DFT results

formula; symmetry; system; method; remark; result; lab value
ZnInPS; R3m; C_{P} center, defect formation energy minimized over growth conditions; r2SCAN with HSE06 band edges; -; "formation energy (charge 0, Fermi level at VBM) 2.79 eV; formation energy (charge -1, Fermi level at VBM) 2.84 eV"; -
Na3Y(CO3)3; Ama2; (010) surface, O-terminated, with O and NaCO beneath, from the bulk band edges; HSE; -; EA 0.4 eV; -
AgBiSCl2; Cmcm; S vacancy; DD-RSH-CAM; further charges may be stable; "(+2/+1) CTL above the VBM 1.68 eV; (+2/+1) CTL below the CBM 0.83 eV; (+1/0) CTL above the VBM 1.78 eV; (+1/0) CTL below the CBM 0.74 eV; (0/−2) CTL above the VBM 1.78 eV; (0/−2) CTL below the CBM 0.74 eV"; -
BaSi7P10; P1; La_{Ba} center; r2SCAN with HSE06 band edges; -; "(+1/0) CTL above the VBM 1.35 eV; (+1/0) CTL below the CBM 0.03 eV"; -
Y4GeO8; Pnma; (110) surface, O-terminated, with YO, O and 2 O beneath; r²SCAN; -; surface energy per unit area 1.6 J/m2; -
Sn3F8; P21/c; S on F's site, site 4e at 0.31 0.04 0.14; r2SCAN+rVV10 with HSE06 band edges; -; "N_unpaired (q = +3) 0.00; N_unpaired (q = +2) 1; N_unpaired (q = +1) 0.00; N_unpaired (q = 0) 1; N_unpaired (q = -1) 0.00"; -
GaVO4; C2/m; Ga on V's site; HSE; further charges may be stable; "(0/−1) CTL above the VBM 0.80 eV; (0/−1) CTL below the CBM 2.91 eV; (−1/−2) CTL above the VBM 1.84 eV; (−1/−2) CTL below the CBM 1.87 eV"; -
monoclinic CaFeO3; -; -; r²SCAN; -; enthalpy of formation -2.3 eV atom⁻¹; -
CaGeO3; P-1; H_{i} center, defect formation energy minimized over growth conditions; r2SCAN with HSE06 band edges; -; formation energy with the Fermi level at midgap 0.15 eV; -
Ni7Si8; P2/m; (10-1) surface, ending in Ni over Ni2Si2; r²SCAN; -; E_vac − EF 4.4 eV; -
CrCl3; C2/m; -; r2SCAN+U+rVV10; -; "layer exfoliation energy 12.9 meV/Å²; exfoliation energy E_exf 50 meV/atom; ionization potential of the 2D sheet 7.72 eV; electron affinity of the monolayer 4.90 eV"; -
Ag2HgSnTe2S2; C2; electron self-trapping; r2SCAN+rVV10; no self-trapped carrier was found; polaron binding energy 0.00 eV; -
PdSeO4; C2/c; (11-1) surface, SeO2-terminated, with O beneath; r²SCAN; -; direction-averaged surface stress (tensile positive) -0.3 N/m; -
inverse spinel Zn2SnO4; Imma; (110) surface, terminated by half a layer of Zn, with ZnSnO4 beneath, from the bulk band edges; HSE; -; IP 7.0 eV; Zn2SnO4 (Fd-3m): ionisation energy = 7.94 eV
L12 TiZn3; -; (111) surface, TiZn3-terminated, with TiZn3 beneath; r²SCAN; -; "outward displacement of the outermost Ti atoms relative to the slab centre -0.19 Å; outward displacement of the outermost Zn atoms relative to the slab centre 0.10 Å"; -
ScMnAl; Imma; V_{Mn}[0] center, Mn-rich conditions; r²SCAN; -; "formation energy before relaxation 1.88 eV; change in net magnetic moment 3.2 Bohr magnetons"; -